When LaBiLu2O6 (P-3m1) is calculated with SevenNet-0 (machine-learned potential), the energy of formation is -3.00 eV/atom.